According to DFT-HSE06, B on Si's site next to a vacancy of Si in 4H-SiC (P63mc) (in its lowest form at each charge) (remark: the spin is unsure; the pair may not be bound; not checked against measurements) has an E_f(strained) − E_f(unstrained) for q = -2 at E_F = E_VBM, hydrostatic ΔV/V_0 = -1.5% of -86 meV, an E_f(strained) − E_f(unstrained) for q = -2 at E_F = E_VBM, hydrostatic ΔV/V_0 = +1.5% of 68 meV, a strain-induced shift in formation energy under -2% in-plane biaxial strain on (001), q = -2, E_F = E_VBM of -411 meV, a strain-induced shift in formation energy under +2% in-plane biaxial strain on (001), q = -2, E_F = E_VBM of -120 meV, a change in defect formation energy at -1% strain under uniaxial stress along [100] for charge state -2, most favorable orientation, Fermi level at the VBM of -204 meV and a change in defect formation energy at +1% strain under uniaxial stress along [100] for charge state -2, most favorable orientation, Fermi level at the VBM of -79 meV.